compound & space group & case & method & remark & highest zone-center phonon [cm-1] & observed \\
\hline
Al2BNP2 & Cm & - & PET-MAD-S 1.6 (machine-learned potential) & without LO-TO splitting & 816 & - \\
2H-Au & - & - & GGA-PBEsol & without LO-TO splitting & 145 & - \\
TaW & Fd-3m & - & GGA-PBEsol & without LO-TO splitting & 199 & - \\
rutile VO2 & P42/mnm & at 4.5 GPa & MACE-MPA-0 (machine-learned potential) & without LO-TO splitting & 721 & VO2 (low-temperature phase, P21/c) at ambient pressure: highest zone-centre phonon 710 cm⁻¹ (infrared-active, E perpendicular to a_m, infrared spectroscopy) \\